DFT results

CdZn2Te3 (P3m1), +1% uniaxial strain along [1-100]; GGA-PBE; minimum optical phonon frequency ω_min at the Γ point (imaginary modes negative): 31.01 cm^-1
ZnGeN2 (R3m), at 12 GPa; GGA-PBE; minimum optical phonon frequency ω_min at the Γ point (imaginary modes negative): 112.0 cm^-1
ordered AlAs0.5Sb0.5 (R3m); r²SCAN; minimum optical phonon frequency ω_min at the Γ point (imaginary modes negative): 65.59 cm^-1
Li2SeO (P-6m2); SevenNet-0 (machine-learned potential) (remark: doubtful: it relaxed to a cell whose proportions differ from the given one's by over 8%); minimum optical phonon frequency ω_min at the Γ point (imaginary modes negative): 50.38 cm^-1
CdHgSn2S4 (P3m1); PET-OMat-S (machine-learned potential) (remark: doubtful: it relaxed to a cell whose proportions differ from the given one's by over 8%); minimum optical phonon frequency ω_min at the Γ point (imaginary modes negative): 21.93 cm^-1
Ba2IrO4 (I4/mmm); MACE-MPA-0 (machine-learned potential); minimum optical phonon frequency ω_min at the Γ point (imaginary modes negative): 80.09 cm^-1
ordered InP0.5Sb0.5 (P-4m2); GGA-PBE; minimum optical phonon frequency ω_min at the Γ point (imaginary modes negative): 49.29 cm^-1
MgZn2Se3 (P3m1); SevenNet-l3i5 (machine-learned potential); minimum optical phonon frequency ω_min at the Γ point (imaginary modes negative): 25.39 cm^-1
elpasolite CLLC, P = 3 GPa; PET-OMat-S (machine-learned potential); minimum optical phonon frequency ω_min at the Γ point (imaginary modes negative): 18.44 cm^-1
ordered Si0.5Ge0.25Sn0.25 (Pm); PET-MAD-S 1.6 (machine-learned potential); minimum optical phonon frequency ω_min at the Γ point (imaginary modes negative): 44.70 cm^-1
YInN2 (R-3m); GGA-PBEsol; minimum optical phonon frequency ω_min at the Γ point (imaginary modes negative): 108.5 cm^-1; orientationally averaged electronic relative permittivity ε_r,∞: 8.817
PbGeSi4N8 (Pm); GGA-PBE; minimum optical phonon frequency ω_min at the Γ point (imaginary modes negative): 56.45 cm^-1; orientationally averaged electronic relative permittivity ε_r,∞: 5.565; long-wavelength index of refraction (isotropic average): 2.359
ordered CdTe0.5Se0.5 (P-4m2); bond-order (force field); minimum optical phonon frequency ω_min at the Γ point (imaginary modes negative): 80.02 cm^-1
CaSe2 (I4/mmm), +3% uniaxial strain along [001]; rVV10; minimum optical phonon frequency ω_min at the Γ point (imaginary modes negative): 30.94 cm^-1
RbWO3 (Pm-3m); GGA-PBEsol; minimum optical phonon frequency ω_min at the Γ point (imaginary modes negative): 163.5 cm^-1
chromium oxybromide, sheet, using the CrOCl cell parameters; GGA-PBEsol; minimum optical phonon frequency ω_min at the Γ point (imaginary modes negative): 53.51 cm^-1
BiCo6InN2 (P4/mmm); PET-OMat-S (machine-learned potential); minimum optical phonon frequency ω_min at the Γ point (imaginary modes negative): 63.96 cm^-1
zincblende mercury selenide, ε_biax = +1.5% in the (001) plane; GGA-PBEsol; minimum optical phonon frequency ω_min at the Γ point (imaginary modes negative): 117.7 cm^-1
Sb2Te3 (R-3m); DFT-LDA; minimum optical phonon frequency ω_min at the Γ point (imaginary modes negative): 54.69 cm^-1
ordered Ge0.5Si0.5O2 (I-4m2); GGA-PBEsol; minimum optical phonon frequency ω_min at the Γ point (imaginary modes negative): 256.8 cm^-1; orientationally averaged electronic relative permittivity ε_r,∞: 3.611
glaserite-type K3NaCr2O8; GGA-PBE; minimum optical phonon frequency ω_min at the Γ point (imaginary modes negative): 28.94 cm^-1; orientationally averaged electronic relative permittivity ε_r,∞: 2.725; long-wavelength index of refraction (isotropic average): 1.651; extraordinary minus ordinary refractive index: 0.011 [measured: refractive index = 1.7361 (hexagonal, at 589 nm, along c)]
InAl4As4Sb (Imm2); MACE-MPA-0 (machine-learned potential); minimum optical phonon frequency ω_min at the Γ point (imaginary modes negative): 52.13 cm^-1
Pb2ZrSnO6 (Cm); GGA-PBE; minimum optical phonon frequency ω_min at the Γ point (imaginary modes negative): 33.74 cm^-1; orientationally averaged electronic relative permittivity ε_r,∞: 5.800; long-wavelength index of refraction (isotropic average): 2.408
CdSrCuO3 (Imm2); SevenNet-l3i5 (machine-learned potential); minimum optical phonon frequency ω_min at the Γ point (imaginary modes negative): -118.2 cm^-1
Sr2HfSnO6 (Fm-3m); r2SCAN+D3(BJ)-ATM; minimum optical phonon frequency ω_min at the Γ point (imaginary modes negative): -161.8 cm^-1; orientationally averaged electronic relative permittivity ε_r,∞: 3.886; long-wavelength index of refraction (isotropic average): 1.971; extraordinary minus ordinary refractive index: 0.000
Mg2SnSiN4 (I-4), -0.75% axial strain in the [100] direction; PET-OMat-S+D3(BJ) (machine-learned potential); minimum optical phonon frequency ω_min at the Γ point (imaginary modes negative): 218.0 cm^-1
In2Ga2NAs3 (R3m); PET-OMat-S (machine-learned potential); minimum optical phonon frequency ω_min at the Γ point (imaginary modes negative): 27.55 cm^-1
VW2MoSi8 (Cmmm); PET-OMat-S (machine-learned potential); minimum optical phonon frequency ω_min at the Γ point (imaginary modes negative): 106.3 cm^-1
TiV2NbO8 (C2/m); PET-OMat-S (machine-learned potential); minimum optical phonon frequency ω_min at the Γ point (imaginary modes negative): -858.6 cm^-1
ordered Ga0.5Al0.5P (Pmc21); DFT-LDA; minimum optical phonon frequency ω_min at the Γ point (imaginary modes negative): 74.08 cm^-1
ordered MgCl1.5Br0.5 (P3m1); DFT-LDA; minimum optical phonon frequency ω_min at the Γ point (imaginary modes negative): 32.95 cm^-1
hcp cadmium, +0.75% axial strain in the [11-20] direction; GGA-PBE; minimum optical phonon frequency ω_min at the Γ point (imaginary modes negative): 42.52 cm^-1